DFT results

SnGeSi2O8 (P2/m, no. 10), neutral V(Si), simulation box of 48 atoms; DFT-r2SCAN; average outward movement of the atoms coordinating the defect site: 0.191 angstrom; maximum host-atom displacement Δr_max: 0.304 angstrom
RuTiScLiO6 (P21, no. 4); N12 (remark: doubtful: it includes the strain energy of another functional's geometry); formation energy per atom: -2.3 eV per atom
FeB-type ZrSi, (110) surface plane, 9.9 Å thick; SG4 (remark: doubtful: it includes the strain energy of another functional's geometry); surface energy σ: 2.1 J/m2
B8 AlP, B(Al), sublattice concentration 1/18; OFR2; electronic DOS in a window of about ±0.4 eV centered on the Fermi energy: 0.188 states/eV per atom